First-principles data

DFT (r2SCAN) run on ZrNbN in P4/nmm, (101) slab, 9.1 Å film finished: mean density of states in a window of roughly ±0.2 eV centred on EF = 0.772 states/eV per atom